compound & symmetry & system & method & remark & result \\
\hline
gas-phase dissociative electron attachment e⁻ + GaMe2(iBu) → GaMe2⁻ + iBu & - & - & PBE0-D3(BJ)//ωB97X-D3(BJ) & not checked against measurements & 0 K thermochemical threshold energy 2.09 eV \\
a-Al2O3 with an OH site density of 7.2 sites/nm² & - & MoOCl4 adsorbed on a full inhibitor layer of acetic acid (bound by AcOH + OH* → C2H3O2* + H2O; 5.4 per nm²), cell footprint 1.11 nm² & HSE06-D3(BJ)//r2SCAN+rVV10 & not checked against measurements; one patch of a glass that a learned potential made; the reference layer relaxed to a lower form; the slab has a lower form & molecular adsorption energy, E(surface + molecule) − E(surface) − E(molecule) -1.00 eV \\
MFM capacitor at V = 0 (film: Pca21 Hf0.5Zr0.5O2 (111), both electrodes: Ru (0001)) & - & 6 cation planes thick, ordered alloy, hcp Ru strained to fit the film, abrupt single-domain model, polarization counted from cubic fluorite, with Al in place of all the outermost cations and 1/2 O removed for each outermost cation at its top interface, polarized toward the top interface, at the interface that the polarization points away from & r2SCAN+rVV10 & not checked against measurements & areal density of Hf(film)–Ru(electrode) contacts 15.5 per nm²; minimum Hf(film)–Ru(electrode) interatomic distance d_min 2.99 angstrom; average contact length d_avg from hafnium in the film to ruthenium in the electrode 3.42 angstrom \\
reaction Ru(C6H6)(chd)* + O* → Ru(cyclo[CCHCHCHCHCH])(chd)* + OH* on Ru(10-15) & - & chd: 1,3-cyclohexadiene & rev-vdW-DF2 & this method puts whole depositions too far uphill & energy of reaction with all species adsorbed separately -1.55 eV \\
amorphous oxide with a metal composition of In:Ga:Zn = 1:1:4 & - & Ga atom (bonded to 4 O; 3.17 Å from the defect) at an O vacancy holding two H (charge +2; as one H on metal and a hydroxyl; the missing O was bonded to 2 Ga and 1 Zn; nearest metals Ga at 1.8 Å, Zn at 1.9 Å, Ga at 2.0 Å, Ga at 3.2 Å and Ga at 3.4 Å) & HSE06 on r2SCAN geometries & such values missed their lab check; a learned potential made the glass & ⁷¹Ga quadrupole coupling constant (C_Q) -8.5 MHz \\
gaseous ZrF(NH2)⁻ & - & doublet, anion of: amidofluorozirconium & ωB97X-D3(BJ) & - & Zr partial atomic charge (Hirshfeld) -0.30 e; F partial atomic charge (Hirshfeld) -0.37 e; Hirshfeld fragment charge of the amide (NH2) ligand -0.33 e; Hirshfeld Nα − Nβ for the Zr atom 0.99; Hirshfeld Nα − Nβ for the F atom 0.01; net spin population on the amido moiety in the Hirshfeld scheme 0.00 \\
gas-phase dissociative electron attachment e⁻ + MgH(OEt) → MgH⁻ + OEt & - & - & r2SCAN-D4//ωB97X-D3(BJ) & not checked against measurements; a structure keeps a stray imaginary mode & 0 K thermochemical threshold energy 3.14 eV \\
reaction Co(tmeda)Cl* → CoCl* + tmeda* on Co/Si-terminated CoSi(100) precovered with 15.4 Si per nm² & - & 1.56 nm² cell, tmeda: tetramethylethylenediamine & optB88-vdW//rev-vdW-DF2 & the same calculation in rev-vdW-DF2 missed its lab check on clean surfaces' barriers; the surface itself rearranges; the layer rearranges into a higher form than its reference, and a lower one may exist; an adsorbed state may be short-lived; the saddle has no imaginary mode on a rigid slab; the layer is metastable; a lower path, on which other bonds change too, may exist; DFT didn't follow the whole path; the saddle is mainly another motion than the bond's breaking & reverse activation barrier from the separately adsorbed products 1.09 eV \\
surface-bound CHCCHCO on silicon-terminated CoSi2(111) & - & - & detailed balance with unit sticking on rev-vdW-DF2 & this method missed its lab check on binding energies & log10 k_des (s⁻¹) at 200 °C -12.6; log10 k_des (s⁻¹) at 300 °C -6.8; log10 k_des (s⁻¹) at 400 °C -2.8 \\
Ge & Fd-3m, no. 227 & (111) intrinsic stacking fault, biaxially compressed by 2% in the plane, recurring with a period of 46 Å & TASK on r2SCAN geometries & not checked against measurements & computed Eg without the fault 0.741 eV \\
HfSi2 & Cmcm, no. 63 & off-stoichiometric, +0.2 at.% Hf & PBEsol + transition-state theory with r2SCAN vibrations & the same calculation in r2SCAN missed its lab check on diffusion in compounds; a lower path may exist & Arrhenius activation energy of the c-axis mass-transport diffusion coefficient of complete formula units (not a tracer coefficient) at 300 °C 1.88 eV; log10 Dc of whole formula units (Dc in cm²/s, net transport along c, not tracer) at 100 °C -30.7; log10 Dc of whole formula units (Dc in cm²/s, net transport along c, not tracer) at 300 °C -21.8; log10 Dc of whole formula units (Dc in cm²/s, net transport along c, not tracer) at 400 °C -19.4 \\
Si3N4/Si(111) interface & - & mean line of the regular Si atoms inside the amorphous Si3N4 in a stack & PBEsol ΔSCF on HSE06 geometries & one small model of the interface; the frozen core made Si's shifts 12% too large in test molecules; includes this model's interface dipole & Si 2p core-electron binding energy shift (ΔCEBE), with the average inside the silicon set to zero 2.35 eV \\
the reaction Ru(chd)(CO)* → Ru(chd)* + CO* on Al-terminated RuAl(100) & - & chd: 1,3-cyclohexadiene & RPBE//rev-vdW-DF2 & this method puts whole depositions too far uphill & energy of reaction with all species adsorbed separately 0.94 eV \\
O-deficient, Fe-doped monoclinic HfO2 (P21/c), 12.5% of cation sites holding Fe and 3.12% of O sites empty for charge neutrality & - & stress-free, Hf28Fe4O62 SQS supercell, one configuration & r2SCAN+rVV10 & not checked against measurements & smallest pseudocubic lattice constant 5.087 angstrom; intermediate pseudocubic lattice constant 5.141 angstrom; longest pseudocubic axis 5.273 angstrom \\
2×1 reconstruction of Si(100) with one H at each end of every dimer & - & ordered monolayer of the alkene C8H3F5 (Si-H* + R-CH=CH2 → Si-CH2CH2R*, R = pentafluorophenyl), 3.38 × 10¹⁴ molecules/cm², 2 per cell & optB88-vdW on rev-vdW-DF2 geometries & not checked against measurements & reaction energy per molecule relative to the uncoated surface and gas-phase molecules (negative = favorable) -1.94 eV \\
a-InGaZnO4 model prepared by cooling at 3 K/ps & - & In atom (bonded to 5 O and 1 H; to 6 O without the defect; 2.06 Å from the defect) at an O vacancy holding one H (charge +1; as H on metal; the missing O was bonded to 2 In and 1 Zn; nearest metals Zn at 1.8 Å, In at 2.1 Å, In at 2.1 Å, Ga at 3.3 Å and Zn at 3.5 Å) & r2SCAN & such values missed their lab check, which had only other elements; a learned potential made the glass; the sign means little, as η is near 1 & ¹¹⁵In nuclear quadrupole coupling constant (C_Q) 71 MHz; asymmetry parameter η of the electric field gradient tensor 0.90 \\
amorphous oxide with a metal composition of In:Ga:Zn = 4:2:3 & - & O atom (bonded to 3 In at 2.08 to 2.09 Å), quenched, defect-free, sample ID 3 & r2SCAN & such values missed their lab check; a learned potential made the glass & nuclear quadrupole coupling constant C_Q of ¹⁷O 4.18 MHz; asymmetry parameter η of the electric field gradient tensor 0.37 \\
TiN & Fm-3m, no. 225 & under [210] uniaxial tensile stress & RPBE & not checked against measurements; in r2SCAN an instability sets in before the peak & ε_eng at peak tensile stress 15 % \\
a-Si3N4 & - & reaction Si-N + HF → Si-F + H-N of one molecule with one Si-N bond, before the molecule approaches the Si of one SiN4 unit, at a typical 1.75 Å bond whose leaving N is shared by 3 Si at 113° and 123° to it & r2SCAN+rVV10 & a learned potential made the glass & net charge on the attacked Si by Bader partitioning 3.08 e; Bader charge of the leaving nitrogen -2.32 e \\
dehydrated a-SiO2 (strained, exposed Si sites, 1.4 free OH nm⁻²) & - & surface O atom (bonded to H and Si; donating an H bond to O; 0.8 Å below the adsorbate-free surface's top heavy atom) beside reacted BuPO3H2 (split into C4H10O3P (on Si) and H (on O)), 0.69 nm⁻² coverage & r2SCAN ΔSCF on r2SCAN+rVV10 geometries & its lab check passed, but had no case like this; one small patch, and a learned potential made the glass; the surface is metastable, as it has a lower form; other products may be lower & O 1s XPS binding energy referred to the vacuum level of the surface before adsorption and calibrated to a single measured peak 537.64 eV; oxygen 1s core-electron binding energy shift (ΔCEBE) from the same level in the substrate -0.53 eV; O 1s core-level shift excluding final-state screening, relative to the same line of the substrate -0.85 eV; relaxation contribution to the O 1s chemical shift with respect to the substrate peak 0.32 eV \\
non-polar orthorhombic (Pbcn) Hf0.5Zr0.5O2 with In on 6.25% of the cation sites and Ta on 6.25% of the cation sites & - & stress-free, one quasi-random Hf14Zr14In2Ta2O64 cell & r2SCAN+rVV10 & not checked against measurements & smallest pseudocubic lattice constant 4.934 angstrom; intermediate pseudocubic lattice constant 5.205 angstrom; longest pseudocubic axis 5.705 angstrom \\
monoclinic (P21/c) Hf0.5Zr0.5O2 with La on 3.12% of the cation sites and F on 1.56% of the anion sites & - & stress-free, one quasi-random Zr16Hf15LaO63F cell & r2SCAN+rVV10 & not checked against measurements & smallest pseudocubic lattice constant 5.134 angstrom; intermediate pseudocubic lattice constant 5.225 angstrom; longest pseudocubic axis 5.288 angstrom \\
IrF6* on Ir(211) & - & - & detailed balance with unit sticking on optB88-vdW//rev-vdW-DF2 & the same calculation in rev-vdW-DF2 missed its lab check on binding energies; some starts fell apart, so it may be short-lived & log10 k_des (s⁻¹) at 200 °C -15.7; log10 k_des (s⁻¹) at 300 °C -10.2; log10 k_des (s⁻¹) at 400 °C -6.3 \\
B-Ta2O5 & - & lead replacing tantalum (Pb_Ta) & DD-RSH-CAM & - & d_min(Pb–O), q = +1 1.99 angstrom; Pb off-site displacement, q = +1 0.31 angstrom; d_min(Pb–O), q = 0 2.05 angstrom; Pb off-site displacement, q = 0 0.14 angstrom; d_min(Pb–O), q = -1 2.02 angstrom; Pb off-site displacement, q = -1 0.03 angstrom \\
amorphous GaZnO_x (Ga/Zn = 5/1) & - & O atom (bonded to 3 Ga; 3.17 Å from the defect) at an O vacancy holding one H (charge -1; as H on metal; the missing O was bonded to 2 Ga and 2 Zn; nearest metals Ga at 1.4 Å, Ga at 1.7 Å, Ga at 2.1 Å, Ga at 3.0 Å and Ga at 3.6 Å) & r2SCAN & not checked against measurements; a learned potential made the glass; metals trap two of the electrons, and in HSE06 such forms are almost never as stable as charge +1; without the cell's charged background, about 0.2 eV higher per unit of positive charge; with the core hole its sign may differ & ΔEB(O 1s, initial state) with respect to the pristine-film O average 0.45 eV; O 1s BE shift (initial state only, same atom, defective minus pristine) 0.01 eV \\
wurtzite ZnO co-doped with Na (8.33% of cation sites) and Ga (8.33% of cation sites) & - & stress-free, Zn40Na4Ga4O48 SQS supercell, one configuration & r2SCAN+rVV10 & - & (Z*11 + Z*22)/2 of Zn, mean, with axis 3 along c 2.07 e; average Born effective charge of Zn along the c axis 2.10 e; (Z*11 + Z*22)/2 of Na, mean, with axis 3 along c 1.00 e; average Born effective charge of Na along the c axis 1.06 e; (Z*11 + Z*22)/2 of Ga, mean, with axis 3 along c 2.80 e; average Born effective charge of Ga along the c axis 2.79 e \\
Al(CH3)2Br* → Al(CH3)2* + Br* on the Al-terminated Al3Ta(110) surface & - & - & r2SCAN+rVV10//rev-vdW-DF2 & this method puts whole depositions too far uphill & energy of reaction with all species adsorbed separately 0.46 eV \\
elementary step SiCl2CH3* + * → SiClCH3* + Cl* on Cu(111) & - & - & harmonic transition-state theory on r2SCAN+rVV10//rev-vdW-DF2 & the same calculation in rev-vdW-DF2 missed its lab check on barriers & base-10 logarithm of the forward reaction rate constant in s⁻¹ at 200 °C 10.6; base-10 logarithm of the forward reaction rate constant in s⁻¹ at 300 °C 11.0; base-10 logarithm of the forward reaction rate constant in s⁻¹ at 400 °C 11.3; base-10 logarithm of the per-site reverse rate constant in s⁻¹ at 300 °C and unit coverages 9.7 \\
Rh(cyclo-C(CHCH3)CHCHCHCH)* → Rh* + cyclo-C(CHCH3)CHCHCHCH* on Rh(111) & - & - & RPBE//rev-vdW-DF2 & this method puts whole depositions too far uphill & energy of reaction with all species adsorbed separately 0.03 eV \\
the gas-phase dissociative ionization e⁻ + Ir(CO)(PH3) → Ir(CO) + PH3⁺ + 2 e⁻ & - & - & PBE0-D3(BJ)//ωB97X-D3(BJ) & not checked against measurements & 0 K thermochemical threshold energy 11.58 eV \\
second intermediate in the aqueous cleavage of the Si-O bond of Si(OH)2F-OH by H3PO4 & - & 3 further explicit waters, etchant at 1 mol/L, associative path; at this point: adduct & ωB97M-V/SMD//B3LYP-D4 & - & Si-O Wiberg bond order (bond to the leaving group) 0.39; IAO partial charge of the central Si 1.94 e; IAO atomic charge on the departing O atom -0.72 e \\
Mo(100) slab with a single Mg-for-Mo substitution at 1.4 Å depth & - & - & BEEF-vdW on rescaled rev-vdW-DF2 geometries & the same calculation in rev-vdW-DF2 missed its lab check on pure metals; reference state: run without spin, though it may be magnetic & energy of segregation from the corresponding site 4.6 Å deep to this site (negative if favorable) -0.21 eV \\